Relaxed structures from a DFT study of Al(CH3)2Cl adsorbed on Al-terminated Al3Ti(110) precovered with 15.0 F per nm²

They can include metastable forms and reference structures, such as a clean host or a free molecule. Learned potentials proposed many of the starting structures, and made any amorphous part.

A slab (Al66F21Ti18), relaxed in rev-vdW-DF2 with the first 48 atoms held:
105
Lattice="10.842 0 0 -2.7105 12.9145 0 0 0 27.5" pbc="T T F"
Al 1.355 2.152 6
Al 4.066 2.152 6
Al 6.776 2.152 6
Al 9.487 2.152 6
Al -1.355 6.457 6
Al 1.355 6.457 6
Al 4.066 6.457 6
Al 6.776 6.457 6
Al -1.355 10.762 6
Al 1.355 10.762 6
Al 4.066 10.762 6
Al 6.776 10.762 6
Al 0 0 7.355
Ti 2.711 0 7.355
Al 5.421 0 7.355
Ti 8.132 0 7.355
Ti 0 4.305 7.355
Al 2.71 4.305 7.355
Ti 5.421 4.305 7.355
Al 8.132 4.305 7.355
Al 0 8.61 7.355
Ti 2.711 8.61 7.355
Al 5.421 8.61 7.355
Ti 8.131 8.61 7.355
Al 1.355 2.152 8.71
Al 4.066 2.152 8.71
Al 6.776 2.152 8.71
Al 9.487 2.152 8.71
Al -1.355 6.457 8.71
Al 1.355 6.457 8.71
Al 4.066 6.457 8.71
Al 6.776 6.457 8.71
Al -1.355 10.762 8.71
Al 1.355 10.762 8.71
Al 4.066 10.762 8.71
Al 6.776 10.762 8.71
Ti 0 0 10.066
Al 2.711 0 10.066
Ti 5.421 0 10.066
Al 8.132 0 10.066
Al 0 4.305 10.066
Ti 2.71 4.305 10.066
Al 5.421 4.305 10.066
Ti 8.132 4.305 10.066
Ti 0 8.61 10.066
Al 2.711 8.61 10.066
Ti 5.421 8.61 10.066
Al 8.131 8.61 10.066
Al 1.374 2.203 11.377
Al 6.788 2.167 11.408
Al 1.316 6.498 11.376
Al 9.447 6.459 11.42
Al 1.331 10.734 11.363
Al 4.09 2.158 11.452
Al 9.464 2.188 11.482
Al 6.751 6.436 11.517
Al 4.066 6.459 11.468
Al 6.769 10.792 11.48
Al 4.076 10.746 11.577
Al -1.398 10.763 11.582
Ti 8.164 0.036 12.715
Al 0.063 0.304 12.749
Ti 5.373 4.216 12.728
Ti -0.083 4.386 12.693
Ti 8.095 8.567 12.727
Al 0.08 8.728 12.737
Ti -0.016 12.89 12.653
Al 8.073 4.244 12.831
Al 2.667 4.573 12.76
Al 5.408 8.502 12.838
Ti 2.695 8.602 12.754
Al 2.635 12.876 12.754
F 6.534 0.64 14.122
Al 1.366 10.835 14.142
F 2.89 1.429 14.246
Al 1.199 6.551 14.156
Al 6.572 10.645 14.209
F 0.607 3.181 14.402
F 8.826 7.77 14.38
F 6.132 12.378 14.556
Al 6.436 2.537 14.682
Al 3.843 3.001 14.671
Al 9.372 5.978 14.744
Al -1.188 11.586 14.687
Al 9.55 2.936 14.844
Al 3.745 7.111 14.838
Al 6.281 5.277 14.954
Al 3.688 9.746 14.961
Al 1.283 1.591 15.174
F 8.107 10.804 15.243
F 8.045 2.122 15.442
F 5.322 10.294 15.527
F -0.01 10.502 15.498
F 2.439 6.099 15.561
F 7.771 6.057 15.638
F -0.055 6.722 15.582
F 2.612 11.001 15.645
F 4.99 1.957 15.688
F 5.13 6.393 15.792
F -0.346 1.77 15.949
F 9.622 4.369 15.902
F 1.562 0.021 16.016
F 2.438 2.779 15.998
F 6.47 3.93 16.117
F 3.664 8.425 16.196
